According to WC, L12 TiPd<sub>3</sub> (biaxially strained by +2% in the (001) plane) has a DOS within ~0.2 eV of E<sub>F</sub> of 0.604 states/eV per atom, a mean Fermi speed of 2.012 10⁵ m/s, a ΔE vs. the undeformed cell of 9.721 meV atom⁻¹ and a ⟨σ<sub>∥</sub>⟩ (tension positive) of 4.931 GPa.
At the rVV10 level, B2 RhAl in Pm-3m shows a DOS within ~0.2 eV of E<sub>F</sub> of 0.324 states/eV per atom and a mean Fermi speed of 4.624 10⁵ m/s.
At the HSE12s level, Pb2GeSiO8 in C2/m shows a computed band gap of 1.71 eV.
At the PET-MAD-S 1.6 (machine-learned potential) level, Mg2SeTe in P4/mmm shows a modulus of rigidity (Hill average) of 36.43 GPa, a Hill Young's modulus E<sub>H</sub> of 89.22 GPa, an elastic constant C<sub>11</sub> of 101.8 GPa, an elastic constant C<sub>12</sub> of 29.74 GPa, an elastic constant C<sub>13</sub> of 29.30 GPa and an elastic constant C<sub>33</sub> of 105.3 GPa.
At the HISS level, AgInTe<sub>2</sub> (silver indium telluride) in I-42d, tetragonal (external pressure of 1 GPa) shows a computed min. direct gap of 1.440 eV. In the lab, AgInTe2 (I-42d) at ambient pressure shows a smallest direct gap of 1.12 eV (300 K, absorption).
According to PBEsol, DyPtSb in F-43m has a V/N of 23.3 Å³ per atom.
According to r2SCAN+D3(BJ), NbCdBr4 in C2/m (on the lattice of NbCdI4) has an average nearest-neighbor distance ⟨d<sub>NN</sub>⟩ of 2.685 angstrom and a ⟨d<sub>NN</sub>⟩ (Br site, 3-fold coordination) of 2.847 angstrom.
According to PBEsol, Ag<sub>2</sub>AsGaO<sub>4</sub> in P-3m1, trigonal has an elastic constant C<sub>33</sub> of 377.0 GPa, an elastic constant C<sub>44</sub> of 14.47 GPa and a ν<sub>H</sub> of 0.375.
According to PBEsol, HfRh<sub>2</sub>Ga in I4/mmm, tetragonal has a V/N of 15.1 Å³ per atom.
According to optB86b-vdW, CsAcSe<sub>2</sub> in P6<sub>3</sub>/mmc, hexagonal (biaxially strained by +0.8% in the (11-20) plane) has a V/N of 38.2 Å³ per atom.
At the r2SCAN level, Ta<sub>2</sub>Cu in I4/mcm, tetragonal shows a DOS within ~0.2 eV of E<sub>F</sub> of 0.669 states/eV per atom, a direction-averaged Drude plasma frequency of 3.594 eV, a Drude ħω_p (ab-plane component) of 3.487 eV, a c-axis Drude plasma frequency of 3.800 eV, a direction-averaged resistivity scaling figure of merit (ρ<sub>0λ</sub>) of 14.35 10⁻¹⁶ Ω m² and an ab-plane ρ × λ of 15.32 10⁻¹⁶ Ω m².
According to HSE06, Au<sub>2</sub>AgIn in P4/mmm, tetragonal has a DOS within ~0.2 eV of E<sub>F</sub> of 0.287 states/eV per atom and a mean Fermi speed of 13.01 10⁵ m/s.
According to r2SCAN, Ba<sub>2</sub>HfTiRh<sub>2</sub>As<sub>4</sub> in C222, orthorhombic has a ρ<sub>calc</sub> of 7.292 g/cm³, an average nearest-neighbor distance ⟨d<sub>NN</sub>⟩ of 2.720 angstrom, a length of lattice vector a of 5.741 angstrom, a unit-cell parameter b of 13.91 angstrom, a c-axis lattice parameter of 5.741 angstrom and a ⟨d<sub>NN</sub>⟩ (As site, 4-fold coordination) of 2.572 angstrom.
At the HSE06 level, La<sub>3</sub>Al<sub>2</sub> in Immm, orthorhombic shows a Debye temperature Θ<sub>D</sub> from the average sound velocity of 242.8 K.
At the MS2 level, NaYS<sub>2</sub> (sodium yttrium sulfide) in P-3m1, trigonal shows an E<sub>f</sub> of -1.97 eV atom⁻¹.
At the BEEF-vdW level, Ga<sub>7</sub>P<sub>4</sub>Sb<sub>3</sub> in R3m, rhombohedral shows a computed band gap of 0.00 eV.
According to r2SCAN, PbPtWO<sub>6</sub> in P312, trigonal has a lowest zone-center optical phonon frequency (negative if imaginary) of 46.68 1/cm.
At the PBEsol level, Y<sub>2</sub>ScInO in P4/mmm, tetragonal shows an elastic constant C<sub>33</sub> of 168.4 GPa, an elastic constant C<sub>44</sub> of 63.67 GPa, a direction-averaged Drude plasma frequency of 3.701 eV, a Drude ħω_p (ab-plane component) of 3.787 eV, a c-axis Drude plasma frequency of 3.522 eV and a direction-averaged resistivity scaling figure of merit (ρ<sub>0λ</sub>) of 14.13 10⁻¹⁶ Ω m².
According to r2SCAN, AgSn2 in Fm-3m (-0.8% biaxial strain in the (111) plane) has a ΔE vs. the undeformed cell of -0.262 meV atom⁻¹ and a ⟨σ<sub>∥</sub>⟩ (tension positive) of 0.392 GPa.
According to MS-B86bl, AuLi<sub>4</sub> in I4/mmm, tetragonal has a DOS within ~0.2 eV of E<sub>F</sub> of 0.354 states/eV per atom.
According to PET-OMAD-S+D3(BJ) (machine-learned potential), Li<sub>3</sub>VTe<sub>4</sub> in P-43m, cubic (remark: without LO-TO splitting) has a top zone-centre optical mode of 451 1/cm.
At the r2SCAN+rVV10 level, Pb<sub>5</sub>S<sub>2</sub>Se<sub>2</sub>Te in R3m, rhombohedral (under uniaxial strain of +2% in the [0001] direction) shows a ΔE vs. the undeformed cell of 1.726 meV atom⁻¹ and a uniaxial stress σ (positive in tension) of 0.984 GPa.
At the MS2 level, K<sub>2</sub>AgAuH<sub>6</sub> in I4/mmm, tetragonal (remark: doubtful: it includes the strain energy of another functional's geometry) shows an E<sub>f</sub> of -0.09 eV atom⁻¹.
At the SevenNet-l3i5 (machine-learned potential) level, BaWF<sub>6</sub> in Fm-3m, cubic (under uniaxial strain of +1% in the [001] direction) shows a V/N of 24.9 Å³ per atom.